[LDA] Al3Pd2NiY3 (P-6, hexagonal): N(E) within ~0.4 eV of E_F = 0.681 states/eV per atom, ΔE_mix vs. P-62m YNiAl and P-62m YPdAl = 11.25 meV atom⁻¹